Simulation summary

According to LAK with a full core hole on r²SCAN geometries, an O atom (of a hydroxyl; neighbours Ga at 1.91 Å (which has 5 O), Zn at 1.93 Å (4 O); H at 0.984 Å; 0.98 Å from the defect) at interstitial H (charge +1; as a hydroxyl; nearest metals Ga at 2.4 Å, Ga at 2.5 Å, Zn at 2.5 Å, Ga at 2.6 Å and Ga at 3.4 Å) in non-crystalline Ga-Zn oxide of metal composition Ga:Zn = 2:1 (remark: such values missed their lab check; a learned potential made the glass; includes a lasting rearrangement of the glass) has a ΔE_onset (O K-edge XAS, relative to the same atom without the defect) of 1.47 eV and an O K-edge XAS spectral centroid relative to that of the same atom in the absence of the defect of 1.12 eV. According to r²SCAN on HSE06 geometries, La substituting for Zr in zircon (ZrSiO₄) (charge +1, spin 1, about C1 symmetry, nucleus: O with 1 Si at 1.66 Å and 2 Zr at 2.23 to 2.29 Å, 5.67 Å from the atom with the most spin) (remark: the defect's images may have set the spin's place; in a test radical the isotropic part was over 25% off the all-electron value) has an isotropic ¹⁷O hyperfine constant A_iso of -24.8 MHz and a ¹⁷O anisotropic hfi parameter (A∥ − a)/2 of -24.0 MHz. At the HSE06 level, ZrO₂:Eu (12.5 cat%) in the monoclinic P21/c phase with compensating V_O on 3.12% of sites (fully relaxed, single Zr₂₈Eu₄O₆₂ SQS) shows a one third of the trace of the static dielectric tensor at fixed strain of 19.5, a smallest eigenvalue of the static εr tensor at zero strain change of 17.0, an intermediate principal component of the static permittivity tensor (clamped) of 20.0 and a highest principal static k value at fixed strain of 21.6. At the r²SCAN+rVV10 level, Ti/ML-WS₂ (single adatom) at 3% biaxial tension (remark: may depend on the cell and k-mesh) shows an adatom–S bond length (shortest) at the lowest-barrier diffusion transition state of 2.36 angstrom, a height above the topmost atom of the clean surface at the saddle point of the lowest-barrier hop of 1.55 angstrom, a Bader charge at the saddle point of the lowest-barrier hop of 1.03 e and an absolute Hirshfeld spin moment of the adatom at the saddle point of the easiest hop of 2.42 Bohr magnetons. According to rev-vdW-DF2, the reaction Cu(Cp)* → Cu(cyclo[CCHCHCHCH])* + H* on Al/Cu-terminated θ-CuAl2(101) (remark: this method missed its lab check) has a transition-state energy relative to the adsorbed reactant of 1.43 eV. At the rev-vdW-DF2 level, the band of the bend of OH bonded to Si and Zr (mixed with the Si-O stretch of OH bonded to Si; one mode per cell) at the reacting site before the step Zr-O-H* + Hf(NMe2)4 → Zr-O-Hf(NMe2)3* + HNMe2 (earlier: ZrCl4 binds at O-H and loses Cl as HCl, then H2O replaces the grafted group's Cl with OH, releasing HCl (three times)) on α-cristobalite SiO2(101) with 4.9 single silanols per nm² (1.6 nm² cell) (remark: such values missed their lab check in r2SCAN+rVV10) shows a ν̃_harm of 963 cm⁻¹. According to optB88-vdW on rev-vdW-DF2 geometries, an ordered monolayer of the amine C4H11N (R-NH2 → RNH2*, R = butyl) on bare Ni(111) surface (coverage 5.5 molecules nm⁻², 2 per surface cell) (remark: not checked against measurements; uncertain by about 0.2 μB) has an adsorption-induced change in the spin magnetic moment of the ferromagnetic slab of -0.2 μB per molecule. At the r2SCAN level, interstitial Zn in amorphous TaN (seeded in the largest open-volume sites and relaxed, site-averaged) (remark: this method missed its lab check; a learned potential made the glass; the glass settled further at some sites; an estimate, as the glass settled further at some sites; single hops understate the barrier to diffusion) shows a solution energy at the transition state of the lowest-barrier hop (bulk Zn reference) of 2.75 eV.